Calculated properties

Calculations on Zr migration by the vacancy mechanism in Rh [Fm-3m] (path: the lowest for long-range travel, on Rh's site, paired with a vacancy of Rh) with RPBE (remark: the same calculation in PBEsol missed its lab check) yield a pressure derivative of the migration barrier, dE_m/dP of 3.2 Å³, a strain derivative of the migration barrier for biaxial strain in the (111) plane (tensile positive), minimum over orientations of -97 meV/%, a biaxial strain sensitivity of the activation energy for migration, (111) plane, tension positive, signed maximum over orientations of -47 meV/%, a minimum strain derivative of the migration barrier over orientations, uniaxial stress along [100] (tensile strain positive) of -130 meV/% and a maximum strain derivative of the migration barrier over orientations, uniaxial stress along [100] (tensile strain positive) of 59 meV/%.